[transition-state theory on optB88-vdW//r2SCAN+rVV10] non-crystalline SiO2 with 4.1 surface OH groups per square nanometer, reaction O-H* + Ru(EtCp)(NC4H4) → O-Ru(EtCp)* + pyrrole (Ru(EtCp)(NC4H4) = (ethylcyclopentadienyl)(pyrrolyl)ruthenium) at a full inhibitor layer of acetic acid (bound by AcOH + OH* → C2H3O2* + H2O; 3.4 per nm²), A = 1.45 nm², P = 10 Pa (remark: not checked against measurements; from a constrained structure, not a true saddle; one patch of a glass that a learned potential made; the separated products may be too high; the slab has a lower form; with estimated vibrations): log10 of the net rate per site in s⁻¹, ignoring competing reactions (150 °C) = -18.4, log10 of the net rate per site in s⁻¹, ignoring competing reactions (250 °C) = -15.3, log10 of the net rate per site in s⁻¹, ignoring competing reactions (350 °C) = -13.2
[r2SCAN+rVV10] bare (110) face of tungsten, reaction ZrCp(NMe2)3 → Zr(C5H5)(NMe2)2* + NMe2* (ZrCp(NMe2)3 = (cyclopentadienyl)tris(dimethylamido)zirconium), supercell area of 1.13 nm² (remark: this method missed its lab check on barriers; crowded by its periodic images; the adsorbed molecule has a nearly broken bond): activation barrier (from the adsorbed state) = 1.03 eV
[r2SCAN+rVV10] bare r-SnO2(110) (r = rutile), reaction Sn(HCOO)3* + HCOOH(g) → Sn(HCOO)4* + H* (on O) at a top Sn atom (originally bonded to 5 O), cell area 1.29 nm² (remark: not checked against measurements; a state may be metastable; sensitive to the slab's thickness; the last uptake includes an O atom's return to its site): reaction energy of the ligand's uptake = -0.04 eV
[r2SCAN ΔSCF on HSE06 geometries] SiO2/Si0.75Ge0.25(110) strained to Si, mean line of the regular Si atoms inside the amorphous SiO2 in a stack (remark: one small model of the interface; the frozen core made Si's shifts 12% too large in test molecules; includes this model's interface dipole): core-level Si 2p binding-energy shift (relative to the mean line inside the Si0.75Ge0.25) = 4.02 eV